Calculated properties

NiBi2SiO6 (space group R3) | r²SCAN | largest atomic spin magnetic moment: 1.680 μB
Ca2Mg2Fe9O17 (space group P1) | PBE+U | largest atomic spin magnetic moment: 4.280 μB
SrNi2Ge2O7 (space group Cmcm) | r²SCAN | largest atomic spin magnetic moment: 1.690 μB
VW2NbS8 (space group P3m1), +1.5% biaxial strain in the (0001) plane | PBE+D3(BJ) | largest atomic spin magnetic moment: 0.804 μB | energy difference ΔE with respect to the unstrained lattice: 6.172 meV atom⁻¹ | mean biaxial stress (tension positive): 3.858 GPa